Calculated properties

Calculations on the aqueous conversion of [Ru(C2H8N2)3]³⁺ (octahedral, doublet, ligand bound by 6 amine N) to [Ru(C2H8N2)2(C2H9N2)(OH)]³⁺ (octahedral, doublet, ligand bound by 5 amine N, protonated at amine N) (balanced by liquid water; ligand, in any protonation state: ethylenediamine) with ωB97M-V/SMD//B3LYP-D4 with no outer waters (remark: not checked against measurements) yield a standard Gibbs free energy change at 25 °C of 31.5 kJ/mol. Calculations on the aqueous conversion of [VO(C2H6O7P2)(H2O)3] (distorted octahedral, doublet, ligand bound by 2 phosphoryl O, protonated at alcohol O and phosphoryl O ×2) to [VO(C2H6O7P2)(H2O)2] (octahedral, doublet, ligand bound by 1 alcohol OH and 2 phosphoryl O, protonated at coordinated alcohol O and phosphoryl O ×2) (balanced by liquid water; ligand, in any protonation state: 1-hydroxyethane-1,1-diphosphonate) with PBE0-D3(BJ)/SMD//B3LYP-D4 with no outer waters (remark: not checked against measurements) yield a standard Gibbs free energy change at 25 °C of -4.4 kJ/mol. Calculations on the aqueous conversion of [Ba(C2H6O7P2)(H2O)7] (tricapped trigonal prismatic, singlet, ligand bound by 2 phosphoryl O, protonated at alcohol O and phosphoryl O ×2) to [Ba(C2H6O7P2)(H2O)6] (capped square antiprismatic, singlet, ligand bound by 1 alcohol OH and 2 phosphoryl O, protonated at coordinated alcohol O and phosphoryl O ×2) (balanced by liquid water; ligand, in any protonation state: 1-hydroxyethane-1,1-diphosphonate) with ωB97M-V/SMD//B3LYP-D4 with no outer waters (remark: not checked against measurements) yield a standard Gibbs free energy change at 25 °C of -5.2 kJ/mol. With LC-ωPBE-D3(BJ)/SMD//B3LYP-D4 with no outer waters, we obtain for the aqueous conversion of [Ce(C7H4O3)(H2O)6]⁺ (square antiprismatic, doublet, ligand bound by 1 carboxyl O and 1 phenolic O) to [Ce(C7H4O3)(H2O)7]⁺ (capped square antiprismatic, doublet, ligand bound by 1 carboxyl O and 1 phenolic O) (balanced by liquid water; ligand, in any protonation state: salicylate) (remark: not checked against measurements) a standard Gibbs free energy change at 25 °C of 11.3 kJ/mol. Calculations on the aqueous conversion of [WF(OH)5]²⁻ (octahedral, triplet) to [WO2F(OH)]²⁻ (square planar, singlet) (mass-balanced with liquid-phase water) with ωB97M-V/SMD//B3LYP-D4 with no outer waters (remark: not checked against measurements) yield a standard Gibbs free energy change at 25 °C of 18.6 kJ/mol. With ωB97M-V/SMD//B3LYP-D4 with no outer waters, we obtain for the aqueous conversion of [Sn(H3SiO4)(OH)(H2O)2] (seesaw, singlet, ligand bound by 1 O, protonated at O ×3) to [Sn(H3SiO4)(OH)(H2O)] (trigonal pyramidal, singlet, ligand bound by 1 O, protonated at O ×3) (balanced by liquid water; ligand, in any protonation state: silicate) (remark: not checked against measurements) a standard Gibbs free energy change at 25 °C of -8.2 kJ/mol. With LC-ωPBE-D3(BJ)/SMD//B3LYP-D4 with no outer waters, we obtain for the aqueous conversion of [InI2(H2O)4]⁺ (distorted octahedral, singlet) to [InI2(H2O)5]⁺ (pentagonal bipyramidal, singlet) (mass-balanced with liquid-phase water) (remark: not checked against measurements) a standard Gibbs free energy change at 25 °C of 30.4 kJ/mol. Calculations on the aqueous conversion of [Pb(HPO4)(H2O)5] (pentagonal pyramidal, singlet, ligand bound by 1 phosphoryl O, protonated at phosphoryl O) to [Pb(HPO4)(H2O)4] (square pyramidal, singlet, ligand bound by 1 phosphoryl O, protonated at phosphoryl O) (balanced by liquid water; ligand, in any protonation state: phosphate) with ωB97M-V/SMD//B3LYP-D4 with 12 explicit outer waters and a learned potential's vibrations (remark: not checked against measurements; unsure by about 10 kJ/mol) yield a standard Gibbs free energy change at 25 °C of 12.0 kJ/mol. With LC-ωPBE-D3(BJ)/SMD//B3LYP-D4 with no outer waters, we obtain for the aqueous conversion of [Hf(HPO4)(H2PO4)(OH)3(H2O)]²⁻ (distorted octahedral, singlet, ligand bound by 2 phosphoryl O, protonated at phosphoryl O ×3) to [Hf(HPO4)2(OH)2]²⁻ (octahedral, singlet, ligand bound by 4 phosphoryl O, protonated at phosphoryl O ×2) (balanced by liquid water; ligand, in any protonation state: phosphate) (remark: not checked against measurements) a standard Gibbs free energy change at 25 °C of -2.9 kJ/mol. With ωB97M-V/SMD//B3LYP-D4 with no outer waters, we obtain for the aqueous conversion of [Ru(NO3)(OH)3(H2O)2] (octahedral, triplet, ligand bound by 1 O) to [Ru(NO3)(OH)3(H2O)2] (octahedral, singlet, ligand bound by 1 O) (ligand, in any protonation state: nitrate) (remark: not checked against measurements) a standard Gibbs free energy change at 25 °C of 8.3 kJ/mol. Calculations on the aqueous conversion of [In(C6H5N3)2(H2O)4]³⁺ (octahedral, singlet, ligand bound by 2 ring N, protonated at ring N ×2) to [In(C6H5N3)2(H2O)5]³⁺ (pentagonal bipyramidal, singlet, ligand bound by 2 ring N, protonated at ring N ×2) (balanced by liquid water; ligand, in any protonation state: benzotriazole) with r2SCAN-D4/SMD//B3LYP-D4 with no outer waters (remark: not checked against measurements) yield a standard Gibbs free energy change at 25 °C of 16.7 kJ/mol. With LC-ωPBE-D3(BJ)/SMD//B3LYP-D4 with no outer waters, we obtain for the aqueous conversion of [VO(C6H4O2)(OH)2(H2O)]⁻ (distorted octahedral, singlet, ligand bound by 2 phenolic O) to [VO2(C6H5O2)(OH)]⁻ (tetrahedral, singlet, ligand bound by 1 phenolic O, protonated at phenolic O) (balanced by liquid water; ligand, in any protonation state: catecholate) (remark: not checked against measurements) a standard Gibbs free energy change at 25 °C of -27.5 kJ/mol. Calculations on the aqueous conversion of [Co(C7H6N2)(OH)(H2O)3]⁺ (trigonal bipyramidal, quartet, ligand bound by 1 ring N, protonated at ring N) to [Co(C7H5N2)(H2O)5]⁺ (octahedral, quartet, ligand bound by 1 ring N) (balanced by liquid water; ligand, in any protonation state: benzimidazole) with ωB97M-V/SMD//B3LYP-D4 with 12 explicit outer waters and a learned potential's vibrations (remark: not checked against measurements; unsure by about 10 kJ/mol) yield a standard Gibbs free energy change at 25 °C of 2.0 kJ/mol. Calculations on the aqueous conversion of [Cu(C5H10NO2S)(H2O)2] (distorted tetrahedral, singlet, ligand bound by 1 amine N and 1 thioether S) to [Cu(C5H10NO2S)(H2O)] (tetrahedral, singlet, ligand bound by 1 amine N, 1 carboxyl O and 1 thioether S) (balanced by liquid water; ligand, in any protonation state: L-methioninate) with LC-ωPBE-D3(BJ)/SMD//B3LYP-D4 with no outer waters (remark: not checked against measurements) yield a standard Gibbs free energy change at 25 °C of -11.1 kJ/mol. Calculations on the aqueous conversion of [Mg(C6H6O7)(H2O)3] (octahedral, singlet, ligand bound by 1 alcohol OH and 2 carboxyl O, protonated at carboxyl O and coordinated alcohol O) to [Mg(C6H6O7)(H2O)4] (octahedral, singlet, ligand bound by 1 alcohol OH and 1 carboxyl O, protonated at carboxyl O and coordinated alcohol O) (balanced by liquid water; ligand, in any protonation state: citrate) with ωB97M-V/SMD//B3LYP-D4 with no outer waters (remark: not checked against measurements) yield a standard Gibbs free energy change at 25 °C of 28.0 kJ/mol. Calculations on the aqueous conversion of [CeF4(OH)(H2O)2]⁻ (pentagonal bipyramidal, singlet) to [CeF4(OH)(H2O)2]⁻ (capped trigonal prismatic, singlet) with ωB97M-V/SMD//B3LYP-D4 with 12 explicit outer waters and a learned potential's vibrations (remark: not checked against measurements; unsure by about 10 kJ/mol) yield a standard Gibbs free energy change at 25 °C of 12.0 kJ/mol. With LC-ωPBE-D3(BJ)/SMD//B3LYP-D4 with no outer waters, we obtain for the aqueous conversion of [Hf(C4H6NO4)(OH)3(H2O)2] (distorted octahedral, singlet, ligand bound by 1 carboxyl O, protonated at amine N) to [Hf(C4H5NO4)(OH)2(H2O)] (octahedral, singlet, ligand bound by 1 amine N and 2 carboxyl O) (balanced by liquid water; ligand, in any protonation state: L-aspartate) (remark: not checked against measurements) a standard Gibbs free energy change at 25 °C of -16.1 kJ/mol. Calculations on the aqueous conversion of [Mo(C2H3O2)(OH)3(H2O)2] (distorted octahedral, triplet, ligand bound by 1 carboxyl O) to [Mo(C2H3O2)(OH)3(H2O)] (trigonal bipyramidal, triplet, ligand bound by 1 carboxyl O) (balanced by liquid water; ligand, in any protonation state: acetate) with PBE0-D3(BJ)/SMD//B3LYP-D4 with no outer waters (remark: not checked against measurements) yield a standard Gibbs free energy change at 25 °C of -5.8 kJ/mol.